{"compound": "InGa3Al2N6", "space_group": "Pmm2", "method": "r2SCAN+D3(BJ)", "remark": "doubtful: it includes the strain energy of another functional's geometry", "E_f [eV/atom]": -0.89}
{"compound": "CsLaTe2", "space_group": "R3m", "method": "SevenNet-0 (machine-learned potential)", "E_f [eV/atom]": -1.53}
{"compound": "AlGa2S3", "space_group": "Cm", "method": "PET-OMAD-S+D3(BJ) (machine-learned potential)", "E_f [eV/atom]": -0.78}
{"compound": "Cr23C6", "space_group": "Fm-3m", "method": "HSE06 hybrid DFT", "E_f [eV/atom]": 0.78, "expt.": "formation enthalpy = -0.13 eV/atom (298 K)"}
{"compound": "NiCu8", "space_group": "I4/mmm", "method": "AM05", "remark": "doubtful: it includes the strain energy of another functional's geometry", "E_f [eV/atom]": 0.01}
{"compound": "Hf3Co2Au3", "space_group": "P-62m", "method": "PET-OMat-S (machine-learned potential)", "E_f [eV/atom]": -0.54}
{"compound": "Pd5SnTeSe", "space_group": "Cmmm", "method": "MS-PBEl", "remark": "doubtful: it includes the strain energy of another functional's geometry", "E_f [eV/atom]": -0.46}
{"compound": "In3WO3F3", "space_group": "R3", "method": "DFT (PBEsol)", "E_f [eV/atom]": -1.80}
{"compound": "Fr8Hg2As3P", "space_group": "Pm", "method": "r2SCAN+D4+SOC", "remark": "doubtful: it includes the strain energy of another functional's geometry", "E_f [eV/atom]": -0.51}
{"compound": "Hf4Mn", "space_group": "I4/m", "method": "MS-B86bl", "E_f [eV/atom]": -0.06}
{"compound": "SrCaGe4O10", "space_group": "P1", "method": "WC", "remark": "doubtful: it includes the strain energy of another functional's geometry", "E_f [eV/atom]": -2.13}
{"compound": "Nb2PtAl3", "space_group": "P63/mmc", "method": "MS-PBEl", "remark": "doubtful: it includes the strain energy of another functional's geometry", "E_f [eV/atom]": -0.74}
{"compound": "Rh3Ni7", "space_group": "C2/m", "method": "MACE-MPA-0 (machine-learned potential)", "E_f [eV/atom]": 0.03}
{"compound": "Mo3WO8F8", "space_group": "Imm2", "method": "rev-vdW-DF2", "E_f [eV/atom]": -2.42}
{"compound": "VCu2", "space_group": "P6/mmm", "method": "MACE-MPA-0 (machine-learned potential)", "E_f [eV/atom]": 0.12}
{"compound": "Hf3ZrC2N2", "space_group": "C2/m", "method": "TM", "remark": "doubtful: it includes the strain energy of another functional's geometry", "E_f [eV/atom]": -1.53}